Simulation summary

According to r2SCAN, FeIrAl$_{2}$ in No. 123 has a formation energy of -0.62 eV per atom.
At the r2SCAN level, BaAg$_{2}$GaSn in No. 44 shows a second-order elastic constant C$_{11}$ of 82.1 GPa, a second-order elastic constant C$_{12}$ of 20.7 GPa, a second-order elastic constant C$_{13}$ of 50.7 GPa, a second-order elastic constant C$_{22}$ of 94.8 GPa, a second-order elastic constant C$_{23}$ of 43.2 GPa and a second-order elastic constant C$_{33}$ of 78.7 GPa.
At the r2SCAN level, Cu2PtSi in Immm shows a Cu 3d electron count per atom (filled states) of 9.7, an occupied Cu 3d band center relative to the Fermi level of -3.07 eV, a Pt 5d electron count per atom (filled states) of 9.1, an occupied Pt 5d band center relative to the Fermi level of -4.13 eV, a Si 3p electron count per atom (filled states) of 3.0 and an occupied Si 3p band center relative to the Fermi level of -5.05 eV.
At the r2SCAN level, YAuO$_{3}$ in No. 11 shows an energy separation between the two highest valence bands of 0.44 eV.
According to r2SCAN, La$_{4}$Au$_{3}$Zn in No. 25 has a total spin moment M$_{spin}$ with spin–orbit coupling (SOC) of 0.14 μB per formula unit.
According to r2SCAN, MnPt$_{2}$Ga$_{2}$ in No. 59 has a density of electronic states at ε$_{F}$ of 0.34 per eV per atom.
At the r2SCAN level, Ca$_{4}$AuInPb$_{2}$ in No. 166 shows a PDOS(E$_{F}$) of calcium 3d orbitals per eV per atom of Ca of 0.094, a PDOS(E$_{F}$) of gold 5d orbitals per eV per atom of Au of 0.007, a PDOS(E$_{F}$) of indium 5s orbitals per eV per atom of In of 0.030, a PDOS(E$_{F}$) of indium 5p orbitals per eV per atom of In of 0.19, a PDOS(E$_{F}$) of lead 6s orbitals per eV per atom of Pb of 0.012 and a PDOS(E$_{F}$) of lead 6p orbitals per eV per atom of Pb of 0.091.
According to r2SCAN+rVV10, Ba$_{2}$Sr$_{4}$Sb$_{3}$O$_{2}$ in No. 139 has an imaginary part of the dielectric constant due to interband transitions at 3 eV of 5.7 and an imaginary part of the dielectric constant due to interband transitions at 5 eV of 9.1.